DFT results

| formula | system | method | remark | photon energy at which the O K-edge absorption cross section first reaches 0.25 Mb [eV] | absorption-weighted mean photon energy ⟨E⟩ at the O K edge from 528 to 548 eV [eV] | position of the 1st of 4 absorption peaks at the O K edge [eV] | energy of the 2nd of 4 peaks in the O K-edge XANES [eV] | photon energy at the 3rd of 4 O K-edge absorption maxima [eV] | energy of the 4th of 4 peaks in the oxygen K-edge X-ray absorption spectrum [eV] |
|---|---|---|---|---|---|---|---|---|---|
| InGaZnO4 with an amorphous structure | O atom (neighbours Ga at 1.89 Å (which has 4 O), Ga at 1.92 Å (4 O), In at 2.20 Å (5 O), Zn at 2.20 Å (5 O); 2.54 Å from the defect) at an O vacancy (charge +2; the missing O was bonded to 3 In and 1 Ga; nearest metals Ga at 2.2 Å, In at 2.2 Å, In at 2.3 Å, In at 2.6 Å and Ga at 3.4 Å), broadened by 1 eV, energy scale aligned to the experimental peak of ZnO | LAK with a full core hole on r2SCAN geometries | such values missed their lab check; a learned potential made the glass | 532.41 | 538.78 | 533.8 | 536.7 | 539.3 | 545.0 |